crystal & space group & case & theory & remark & result \\
\hline
otherwise H-covered Si(110) & - & band of the Si-H stretch of SiH bonded to three Si (2 modes per cell) at the reacting site after the step SiH3CH3(g) → SiH2CH3* + H* (at two bonded surface atoms (bare Si and bare Si)), 1.3 nm² cell & r²SCAN+rVV10 & the product may have lower forms & intensity-weighted average harmonic wavenumber 2138 cm-1; ν_anh (Morse estimate) 2058 cm-1; harmonic wavenumber ν̃ of the deuterated analogue (D instead of H) 1538 cm-1 \\
tetragonal W5Si3 & I4/mcm, no. 140 & Va_Si & RPBE & the same calculation in r2SCAN missed its lab check on diffusion in compounds; a lower path may exist & migration barrier in the basal plane 5.34 eV; Q⊥c (formation plus migration), stoichiometric crystal at 300 °C 5.91 eV \\